Computed values

substitutional silicon on an copper site in a-Cu$_{50}$Zr$_{50}$, average over sites by RPBE on r²SCAN geometries (remark: the same calculation in r2SCAN missed its lab check; a learned potential made the glass; only 1 site gave a value; sites were chosen for an easy hop of the host's atom) => ΔE$_a$ vs Cu self-diffusion, vacancy hop (barrier difference − binding) 0.16 eV